First-principles data

rhombohedral Ba6IrPt2 in R-3, No. 148 / r2SCAN meta-GGA / Vzz(Ba): -5.06 ×10²¹ V/m² / (Vxx − Vyy)/Vzz at the Ba site: 0.62 / Ba quadrupolar coupling magnitude: 28.9 MHz / highest NQR transition frequency for Ba: 15.3 MHz
MnZnGa in Cmcm / r2SCAN meta-GGA / Vzz(Mn): 4.32 ×10²¹ V/m² / (Vxx − Vyy)/Vzz at the Mn site: 0.11 / Mn quadrupolar coupling magnitude: 34.5 MHz / highest NQR transition frequency for Mn: 10.3 MHz / Vzz(Zn): -0.96 ×10²¹ V/m² / (Vxx − Vyy)/Vzz at the Zn site: 0.23
Na3AcO3 in Pm-3m / r2SCAN meta-GGA / Vzz(Na): 3.16 ×10²¹ V/m² / (Vxx − Vyy)/Vzz at the Na site: 0.00 / Na quadrupolar coupling magnitude: 7.95 MHz / highest NQR transition frequency for Na: 3.97 MHz / Vzz(Ac): 0.00 ×10²¹ V/m² / Vzz(O): -6.07 ×10²¹ V/m²
monoclinic Ba5Bi2 in C2/c, No. 15 / r2SCAN+rVV10 / Vzz(Bi): 15.8 ×10²¹ V/m² / (Vxx − Vyy)/Vzz at the Bi site: 0.85 / Bi quadrupolar coupling magnitude: 161 MHz / highest NQR transition frequency for Bi: 25.2 MHz
tetragonal ZrCo4Ge6 in I-42m, No. 121 / r2SCAN meta-GGA / Vzz(Zr): 8.64 ×10²¹ V/m² / (Vxx − Vyy)/Vzz at the Zr site: 0.00 / Zr quadrupolar coupling magnitude: 36.8 MHz / highest NQR transition frequency for Zr: 11.0 MHz / Vzz(Co): -2.82 ×10²¹ V/m² / (Vxx − Vyy)/Vzz at the Co site: 0.15
orthorhombic BaPd5Si2 in Immm, No. 71 / r2SCAN meta-GGA / Vzz(Ba): -6.17 ×10²¹ V/m² / (Vxx − Vyy)/Vzz at the Ba site: 0.90 / Ba quadrupolar coupling magnitude: 35.2 MHz / highest NQR transition frequency for Ba: 19.8 MHz / Vzz(Si): 2.59 ×10²¹ V/m² / (Vxx − Vyy)/Vzz at the Si site: 0.38
monoclinic SrIrVO6 in C2, No. 5 / r2SCAN meta-GGA / Vzz(V): 4.23 ×10²¹ V/m² / (Vxx − Vyy)/Vzz at the V site: 0.54 / V quadrupolar coupling magnitude: 5.32 MHz / highest NQR transition frequency for V: 1.11 MHz
tetragonal Ba2RhZn3Ge4 in P-4m2, No. 115 / r2SCAN meta-GGA / Vzz(Ba): 1.02 ×10²¹ V/m² / (Vxx − Vyy)/Vzz at the Ba site: 0.10 / Ba quadrupolar coupling magnitude: 5.85 MHz / highest NQR transition frequency for Ba: 2.93 MHz / Vzz(Rh): 3.97 ×10²¹ V/m² / (Vxx − Vyy)/Vzz at the Rh site: 0.00
monoclinic Na3Ca2PaSe6 in C2/m, No. 12 / r2SCAN+rVV10 / Vzz(Ca): 0.54 ×10²¹ V/m² / (Vxx − Vyy)/Vzz at the Ca site: 0.12 / Ca quadrupolar coupling magnitude: 0.530 MHz / highest NQR transition frequency for Ca: 0.113 MHz / Vzz(Pa): 2.99 ×10²¹ V/m² / (Vxx − Vyy)/Vzz at the Pa site: 0.90
tetragonal Y5ZnAl4 in P4/mmm, No. 123 / r2SCAN meta-GGA / Vzz(Zn): 1.44 ×10²¹ V/m² / (Vxx − Vyy)/Vzz at the Zn site: 0.00 / Zn quadrupolar coupling magnitude: 4.25 MHz / highest NQR transition frequency for Zn: 1.28 MHz
tetragonal Zn3Ga in I4/mmm, No. 139 / r2SCAN meta-GGA / Vzz(Ga): 0.73 ×10²¹ V/m² / (Vxx − Vyy)/Vzz at the Ga site: 0.00 / Ga quadrupolar coupling magnitude: 3.01 MHz / highest NQR transition frequency for Ga: 1.50 MHz
orthorhombic AgMgIn2Te4 in Fmm2, No. 42 / r2SCAN+rVV10 / Vzz(In): 1.51 ×10²¹ V/m² / (Vxx − Vyy)/Vzz at the In site: 0.94 / In quadrupolar coupling magnitude: 28.2 MHz / highest NQR transition frequency for In: 4.34 MHz
rhombohedral ordered Rb0.25K0.75TlCl2 in R-3m, No. 166 / r2SCAN+rVV10 / Vzz(Rb): 0.34 ×10²¹ V/m² / (Vxx − Vyy)/Vzz at the Rb site: 0.00 / Rb quadrupolar coupling magnitude: 1.10 MHz / highest NQR transition frequency for Rb: 0.549 MHz / Vzz(K): -0.196 ×10²¹ V/m² / (Vxx − Vyy)/Vzz at the K site: 0.46
orthorhombic Al2SnS4 in Cccm, No. 66 / r2SCAN meta-GGA / Vzz(Al): -1.31 ×10²¹ V/m² / (Vxx − Vyy)/Vzz at the Al site: 0.34 / Al quadrupolar coupling magnitude: 4.63 MHz / highest NQR transition frequency for Al: 1.36 MHz / Vzz(Sn): 3.11 ×10²¹ V/m² / (Vxx − Vyy)/Vzz at the Sn site: 0.75
monoclinic CaH2Cl6 in C2/c, No. 15 / r2SCAN+rVV10 / Vzz(Ca): -1.66 ×10²¹ V/m² / (Vxx − Vyy)/Vzz at the Ca site: 0.41 / Ca quadrupolar coupling magnitude: 1.64 MHz / highest NQR transition frequency for Ca: 0.345 MHz / Vzz(H): 1.98 ×10²¹ V/m² / (Vxx − Vyy)/Vzz at the H site: 0.03
trigonal La3MgP2N6 in P-3m1, No. 164 / r2SCAN meta-GGA / Vzz(Mg): 0.09 ×10²¹ V/m² / (Vxx − Vyy)/Vzz at the Mg site: 0.00 / Mg quadrupolar coupling magnitude: 0.415 MHz / highest NQR transition frequency for Mg: 0.124 MHz / Vzz(P): -4.95 ×10²¹ V/m² / (Vxx − Vyy)/Vzz at the P site: 0.00
orthorhombic TeOF2 in Pnna, No. 52 / r2SCAN+rVV10 / Vzz(Te): -42.6 ×10²¹ V/m² / (Vxx − Vyy)/Vzz at the Te site: 0.26 / Vzz(O): 15.0 ×10²¹ V/m² / (Vxx − Vyy)/Vzz at the O site: 0.38 / O quadrupolar coupling magnitude: 9.28 MHz / highest NQR transition frequency for O: 2.71 MHz
MgNiSn2 in Cmmm / r2SCAN meta-GGA / Vzz(Mg): 2.83 ×10²¹ V/m² / (Vxx − Vyy)/Vzz at the Mg site: 0.27 / Mg quadrupolar coupling magnitude: 13.6 MHz / highest NQR transition frequency for Mg: 4.02 MHz / Vzz(Ni): -2.26 ×10²¹ V/m² / (Vxx − Vyy)/Vzz at the Ni site: 0.24
monoclinic (H3O)Ag(HSO4)2 in P21/c, No. 14 / r2SCAN+rVV10 / Vzz(Ag): 5.07 ×10²¹ V/m² / (Vxx − Vyy)/Vzz at the Ag site: 0.67
tetragonal Ca2Ni4AlP3 in P-4m2, No. 115 / r2SCAN meta-GGA / Vzz(Ca): -1.52 ×10²¹ V/m² / (Vxx − Vyy)/Vzz at the Ca site: 0.69 / Ca quadrupolar coupling magnitude: 1.50 MHz / highest NQR transition frequency for Ca: 0.305 MHz / Vzz(Al): -3.07 ×10²¹ V/m² / (Vxx − Vyy)/Vzz at the Al site: 0.00
hexagonal Zr2FeGa3 in P63/mmc, No. 194 / r2SCAN meta-GGA / Vzz(Zr): -0.48 ×10²¹ V/m² / (Vxx − Vyy)/Vzz at the Zr site: 0.06 / Zr quadrupolar coupling magnitude: 2.03 MHz / highest NQR transition frequency for Zr: 0.607 MHz / Vzz(Fe): 2.44 ×10²¹ V/m² / (Vxx − Vyy)/Vzz at the Fe site: 0.92
rhombohedral Sc2AgC in R-3m, No. 166 / r2SCAN meta-GGA / Vzz(Sc): 1.73 ×10²¹ V/m² / (Vxx − Vyy)/Vzz at the Sc site: 0.00 / Sc quadrupolar coupling magnitude: 9.20 MHz / highest NQR transition frequency for Sc: 1.97 MHz / Vzz(Ag): -0.26 ×10²¹ V/m² / (Vxx − Vyy)/Vzz at the Ag site: 0.00
orthorhombic calcium zinc arsenate hydroxide in P212121, No. 19 / r2SCAN meta-GGA / Vzz(Ca): -3.08 ×10²¹ V/m² / (Vxx − Vyy)/Vzz at the Ca site: 0.27 / Ca quadrupolar coupling magnitude: 3.04 MHz / highest NQR transition frequency for Ca: 0.645 MHz / Vzz(Zn): -9.50 ×10²¹ V/m² / (Vxx − Vyy)/Vzz at the Zn site: 0.21
Y2Fe17C2 in C2/m / r2SCAN meta-GGA / Vzz(Y): 6.44 ×10²¹ V/m² / (Vxx − Vyy)/Vzz at the Y site: 0.70 / Vzz(C): 0.82 ×10²¹ V/m² / (Vxx − Vyy)/Vzz at the C site: 0.37